DFT results

## C$_{16}$MnTa$_{15}$ in #229, u: 5.8, double counting: fixed, bands: pbesol, kelvin: 600
PBEsol+DMFT at 600 K with U = 5.8 eV and a fixed double counting results
magnetic-ion character at the poorer band edge in DMFT, set to 0 if gapless or if a wide band determines the gap: 0.00 %

## pyrochlore Gd$_{2}$Mn$_{2}$O$_{7}$
r2SCAN+U results
formation enthalpy: -2.83 eV/atom

## Sr2VO4 in I4/mmm, start: r²SCAN
DFT (r2SCAN) results
energy gap E$_{g}$ of the r²SCAN calculation used as input to G₀W₀: 0.43 eV

## BaCu2S2 in I41/amd, (105) surface
DFT (r2SCAN) results
surface energy: 0.44 J/m^2

## Cu$_{2}$Mg$_{2}$O$_{3}$ in #115
DFT (r2SCAN) results
total magnetic moment per atom: 0.02 μB per atom

## Cu$_{3}$LaO$_{6}$ in #137
DFT (r2SCAN) results
formation enthalpy: -1.34 eV/atom

## B$_{4}$C$_{3}$V$_{3}$W$_{2}$ in #187, (20$\bar{2}$3) surface
DFT (r2SCAN) results
surface energy: 3.30 J/m^2

## Mn$_{3}$NiSi in #198, (211) surface
DFT (r2SCAN) results
surface energy: 1.86 J/m^2

## AlIn$_{2}$ in #11
DFT (r2SCAN) results
formation enthalpy: 0.02 eV/atom

## PbSnSe2 in R-3m
hybrid DFT (HSE06) results
computed band gap: 0.13 eV

## GeP$_{4}$Si$_{2}$ in #2
r2SCAN+rVV10 results
formation enthalpy: -0.09 eV/atom

## BaHgKSb in #129
DFT (r2SCAN) results
G: 14 GPa
elastic modulus: 34 GPa

## CrSe in #129
DFT (r2SCAN) results
formation enthalpy: -0.56 eV/atom

## LaMgN$_{3}$Ni in #99
DFT (r2SCAN) results
remark: the magnetic order is undecided
largest local moment: 0.85 μ_B
magnetization: 0.11 T
magnitude of the spin polarisation P at the Fermi energy: 100 %
energy of the lowest non-ferromagnetic order relative to the ferromagnetic state: 0.0 meV per magnetic atom

## BaO$_{18}$V$_{13}$ in #148, (10$\bar{1}$1) surface
DFT (r2SCAN) results
surface energy: 1.64 J/m^2

## InLiTe$_{2}$ in #166
r2SCAN+rVV10 results
V/N: 26.9 A^3/atom